DFT results

the gas-phase dissociative electron attachment e⁻ + Ni(CO)3(SMe2) → Ni(CO)3⁻ + Me2S; r2SCAN-D4//ωB97X-D3(BJ) (remark: not checked against measurements); thermodynamic threshold energy at 0 K: -0.45 eV
dissociative ionization of gaseous Y(SH)₂ by electron impact to give Y(SH) + SH⁺ + 2 e⁻; ωB97M-V//ωB97X-D3(BJ) (remark: not checked against measurements); thermodynamic threshold energy at 0 K: 13.91 eV
gas-phase dissociative electron attachment e⁻ + AlH(tBu) → Al(tBu) + H⁻; r2SCAN-D4//ωB97X-D3(BJ) (remark: not checked against measurements); thermodynamic threshold energy at 0 K: 1.56 eV
the gas-phase dissociative ionization e⁻ + Hf(iPr)(OMe)3 → Hf(iPr)(OMe)2⁺ (rearranged) + OCH3 + 2 e⁻; ωB97M-V//ωB97X-D3(BJ) (remark: not checked against measurements); thermodynamic threshold energy at 0 K: 10.86 eV
gas-phase dissociative ionization e⁻ + BCl2(OSiMe3) → BCl(OSiMe3)⁺ + Cl + 2 e⁻; PBE0-D3(BJ)//ωB97X-D3(BJ) (remark: not checked against measurements); thermodynamic threshold energy at 0 K: 11.05 eV
gas-phase dissociative ionization e⁻ + HfI(NMe2) → Hf(NMe2) + I⁺ + 2 e⁻; r2SCAN-D4//ωB97X-D3(BJ) (remark: not checked against measurements; includes a large, rough spin-orbit shift); thermodynamic threshold energy at 0 K: 14.18 eV
gas-phase dissociative ionization e⁻ + GaH2(OtBu) → GaH(OtBu)⁺ + H + 2 e⁻; PBE0-D3(BJ)//ωB97X-D3(BJ) (remark: not checked against measurements); thermodynamic threshold energy at 0 K: 9.89 eV
dissociative ionization of gaseous W(CO)₄(NH₃) by electron impact to give W(CO)₄ + NH₃⁺ + 2 e⁻; PBE0-D3(BJ)//ωB97X-D3(BJ) (remark: not checked against measurements); thermodynamic threshold energy at 0 K: 11.56 eV
electron-impact ion-pair formation from gas-phase YI₂(OH) giving YI(OH)⁺ and I⁻; PBE0-D3(BJ)//ωB97X-D3(BJ) (remark: not checked against measurements); thermodynamic threshold energy at 0 K: 6.97 eV
gas-phase dissociative ionization e⁻ + B(CH2SiMe3)Cl2 → BCl2 + CH2SiMe3⁺ (rearranged) + 2 e⁻; PBE0-D3(BJ)//ωB97X-D3(BJ) (remark: not checked against measurements); thermodynamic threshold energy at 0 K: 10.93 eV
the gas-phase dissociative ionization e⁻ + CClBr3 → CBr3 + Cl⁺ + 2 e⁻; CCSD(T)//ωB97X-D3(BJ); thermodynamic threshold energy at 0 K: 15.79 eV
gas-phase dissociative ionization e⁻ + SiMe2 → SiMe + CH3⁺ + 2 e⁻; CCSD(T)//ωB97X-D3(BJ) (remark: not checked against measurements); thermodynamic threshold energy at 0 K: 12.94 eV